Calculated properties

formula & symmetry & system & functional & remark & result \\
\hline
amorphous mixed oxide of indium, gallium and zinc in the atomic proportions 3:1:2 & - & O atom (bonded to 2 In and 1 Ga; 3.17 Å from the defect) at an O vacancy (charge 0; the missing O was bonded to 4 In; nearest metals In at 1.7 Å, In at 2.1 Å, In at 2.2 Å, In at 2.4 Å and Ga at 3.4 Å) & r²SCAN & such values missed their lab check; a learned potential made the glass; includes a lasting rearrangement of the glass & ¹⁷O quadrupolar coupling constant C_Q 4.68 MHz; η (EFG) 0.78 \\
F⁻-induced Si–Ge bond scission in the SiGe model cluster SiH₂(OH)-Ge(GeH₃)₃ in water & - & 3 extra explicit H2O, [etchant] = 1 M, associative pathway & PBE0-D3(BJ)/SMD//B3LYP-D4 & this method missed its lab check & product-complex free energy at 25 °C, referenced to the free reactants -19.8 kJ mol⁻¹ \\
InP (F-43m) with 6.25% of the P atoms replaced by Se (1.2×10²¹ cm⁻³) & - & ordered neutral dopants, r2SCAN+rVV10 lattice parameters of the pristine host, spin-orbit coupling neglected & TASK on r2SCAN geometries & the same calculation in HSE06 missed its lab check & ΔEBM (pristine host, rigid-band model, equal electron density) 0.973 eV; Drude effective mass of the dopant-free host with as many conduction electrons, modelled with rigid bands 0.311 m0; unscreened intraband plasma energy ħω_p of the dopant-free host with the Fermi level rigidly shifted to the same electron density 2.33 eV \\
amorphous SiO2 with 4.1 OH per nm² & - & C atom (in CH3Al; bonded to 3 H and Al) of the adsorbed product of the step O-H* + O-AlMe2* → (O)2AlMe* + CH4 (earlier: AlMe3 monomer binds at O-H and loses Me as CH4), coverage 0.69 per nm² & r2SCAN on r2SCAN+rVV10 geometries & one small patch, and a learned potential made the glass; the surface is metastable, as it has a lower form; the product may have lower forms & ground-state partial charge on C from Bader analysis -0.76 e; Bader atomic charge q(C) in the core-hole final state, hole charge counted -1.40 e; Bader electrons gained by the adsorbate upon core-hole creation (overestimates the charge transfer) 0.11 \\
dissociation of adsorbed AlCl₂ into adsorbed AlCl and an adsorbed Cl atom on Al-terminated γ-TiAl(110) & - & - & harmonic transition-state theory on optB88-vdW//rev-vdW-DF2 & the same calculation in rev-vdW-DF2 missed its lab check on barriers & log10(kf/s⁻¹) at 200 °C 9.4; log10(kf/s⁻¹) at 300 °C 10.0; log10(kf/s⁻¹) at 400 °C 10.4; log10 of the backward rate constant in site⁻¹ s⁻¹ at 300 °C and unit coverages 11.8 \\
alpha-Al2O3 & R-3c & F on O's site next to a vacancy of O, charge 0, spin 1/2, about C1 symmetry, nucleus: O with 4 Al at 1.85 to 1.97 Å, 3.37 Å from the atom with the most spin & r2SCAN on HSE06 geometries & in a test radical the isotropic part was over 25% off the all-electron value & isotropic hyperfine interaction with the oxygen-17 nucleus -28.8 MHz; anisotropic part b of the ¹⁷O hyperfine interaction (A∥ = a_iso + 2b) -2.92 MHz \\
Si dangling bond with two Si and one O back bonds near the interface of Si(001) with an Al₂O₃/SiO₂ stack & - & top interface SiO₂/Si(001), no. 1, 0.6 Å on the Si side & HSE & one site in one model; this method failed its lab check & thermodynamic charge-state transition energy (+1/0) from the top of the silicon valence band 0.21 eV; thermodynamic transition level (+1/0), energy below the conduction band minimum of Si 0.92 eV; E(+1/0) − EV, with EV of amorphous SiO₂ 4.02 eV; (+1/0) charge transition level below the CBM of amorphous SiO₂ 3.46 eV; E(+1/0) − EV, with EV of amorphous Al₂O₃ 3.62 eV; (+1/0) charge transition level below the CBM of amorphous Al₂O₃ 1.82 eV \\
gaseous FeCpEt(CO)⁺ & - & doublet, cation of: carbonyl(cyclopentadienyl)(ethyl)iron & ωB97X-D3(BJ) & - & Hirshfeld charge of the iron atom 0.20 e; Hirshfeld fragment charge of Cp 0.39 e; Hirshfeld (stockholder) charge of the coordinated ethyl group 0.24 e; q_Hirshfeld(CO) 0.16 e; spin population (Hirshfeld) of the iron atom 1.07; Hirshfeld α − β electron population of the cyclopentadienyl ligand -0.03 \\
a-Si₃N₄ with 4.3 NH₂/nm² and 4.3 NH/nm² & - & reaction N-H* + MoO2Cl2 → N-MoO2Cl* + HCl at a full inhibitor layer of 1,2-ethanedithiol (bound by ethanedithiol + NH2* → C2H5S2* + NH3; 3.4 per nm²), less one molecule per cell,, A = 1.16 nm² per cell & ωB97M-V//r2SCAN+rVV10 & not checked against measurements; its edge-sharing tetrahedra may be unusually reactive; one patch of a glass that a learned potential made; the reference layer relaxed to a lower form; the slab has a lower form & ΔEr for forming the adsorbed products from the non-interacting reactants -0.48 eV; overall reaction energy, separated reactants to separated products -0.16 eV \\
180° polarization domain wall on (112̄0) in wurtzite-structure Ga₀.₅₀₀Sc₀.₅₀₀N & - & armchair inversion domain boundary, single random configuration of 240 sites & r2SCAN on r2SCAN+rVV10 geometries & not checked against measurements & EDW 183 mJ/m²; mean domain-wall motion barrier (rigid planar wall, one step) 103 mJ/m² \\
NiGa & Pm-3m & slip by 1/2[11-1] on (112) & PBEsol on r2SCAN geometries & not checked against measurements & generalized stacking fault energy (GSFE) at the end of the slip path, relaxed only normal to the fault plane 690 mJ/m² \\
shorted capacitor of wurtzite Al0.67Sc0.33N (0001) on Pt(111) and under Al(111) & - & 8 cation planes thick, ordered alloy with zigzag chains of the rarer cation, fcc Pt and fcc Al strained to fit the film, abrupt single-domain model, polarized toward the top interface & r2SCAN+rVV10 & not checked against measurements & out-of-plane polarization at the film center normalized to the bulk value 95 % \\
single Zr adatom on the Al/Zr-terminated surface of the CrB-type ZrAl(001) slab & - & unreconstructed & RPBE + transition-state theory with r2SCAN vibrations & the same calculation in r2SCAN missed its lab check on pure metals' adatoms; its lowest form is Zr on Al's site plus Al adatom; a lower path may exist; uses lower magnetic states in which it wasn't relaxed; this ideal face wouldn't be stable in equilibrium & log₁₀(D⊥ / cm² s⁻¹) of the defect at 300 °C, perpendicular to [100] -19.3 \\
an isolated pair of neutral Nb and Ir atoms & - & lowest electronic state found, relative to the separate atoms & scalar-relativistic MP2 & not checked against measurements; lacks spin-orbit coupling, which matters here; less sure, as one determinant describes the pair poorly; far from CCSD(T), as second order isn't enough & interaction potential at an internuclear distance of 2 Å -8.174 eV \\
gas-phase reaction Al(NMe2)3 → AlH(NMe2)2 + MeN=CH2 & - & - & transition-state theory on CCSD(T)//PBE0-D3(BJ) & not checked against measurements & log10 k_uni (s⁻¹) in the high-pressure limit at 200 °C -6.8; log10 k_uni (s⁻¹) in the high-pressure limit at 300 °C -3.2; log10 k_uni (s⁻¹) in the high-pressure limit at 400 °C -0.7 \\
GeCl₄ adsorbed on bare TiSi₂(001), Strukturbericht type C54 & - & coverage 0.64 per nm², reacted: split into Ge (on Si) and 4 × Cl (on Ti), 4 Ge-Cl bonds opened & r2SCAN+rVV10 & the thin slab distorts; the surface is metastable, as it has a lower form & nonlocal dispersion component of E_ads -0.54 eV \\